rev-vdW-DF2 run on reaction Ti(cyclo[CCHCHCHCHCH])(C6H6)* → Ti(C6H6)* + cyclo[CCHCHCHCHCH]* on Si-terminated C54-TiSi2(111) (remark: this method missed its lab check; the saddle has no imaginary mode on a rigid slab) finished: activation barrier relative to the adsorbed reactant = 0.35 eV